Calculated properties

gaseous V(tBu)Cl3⁺, triplet, rearranged, cation of: (tert-butyl)trichlorovanadium by ωB97X-D3(BJ) => charge on the V atom from Hirshfeld population analysis (HPA) 0.44 e, minimum Hirshfeld charge on a single Cl atom -0.07 e, highest Hirshfeld charge on any Cl atom 0.16 e, Hirshfeld N_α − N_β for the V atom 1.85, lowest Hirshfeld spin population (N_α − N_β) on one Cl atom 0.01, maximum Hirshfeld net spin (α − β) at any one chlorine centre 0.04